Formula, Symmetry, System, Theory, Remark, Result
CdCs2Se2O6, R-3m, -, DFT (LDA), doubtful: it includes the strain energy of another functional's geometry, E_f -1.5 eV atom⁻¹
CoFe, C2/m, "(100) surface, 8.5 Å film", DFT-PBE, -, mean NN distance 2.399 Å; distance between the top and bottom atomic planes of the slab 7.037 Å; minimum nearest-neighbour distance 2.374 Å